According to DFT-LDA, Ce3Ga [Pm-3m] (at 1.5 GPa) has a volume of 22 Å³ per atom.
At the r2SCAN meta-GGA level, CdZnIn4O8 [#216] (under an applied pressure of 20 GPa) shows a volume of 12 Å³ per atom.
At the DFT (PBE) level, TaWRu2 [Pmmm] shows a density of 15.16 g/cm³, a mean distance to the nearest neighbour of 2.748 Å, a lattice constant a of 2.926 Å, a lattice constant b of 3.658 Å, a lattice constant c of 5.800 Å and a mean distance from the W site to its 14 nearest neighbours of 2.921 Å.
According to r2SCAN meta-GGA, Fe3Co4PtPd4 [Pmm2] (-2.25% biaxial strain in the (010) plane, other dimensions held) has a net moment of 1.5 μB per atom.
At the RPBE level, Pb3ZnS2Se2 [P3m1] (remark: doubtful: it includes the strain energy of another functional's geometry) shows an energy of formation of -0.4 eV per atom.
At the DFT (PBEsol) level, Ti10CuSn6 [#162] (applied [1-100]–[11-20] shear of +3%) shows a mean distance to the nearest neighbour of 2.644 Å, a shortest distance from Sn to its first shell of neighbours of 2.717 Å and a longest distance from Sn to its first shell of neighbours of 3.429 Å.
At the DFT (PBEsol) level, cubic BZO shows a lowest optical phonon at the zone centre (negative if imaginary) of 88.46 cm⁻¹.
At the DFT (PBEsol) level, ScGa3O6 [#8] (under biaxial strain of +2% in the (001) plane) shows a mean electron mass of 0.29 electron masses.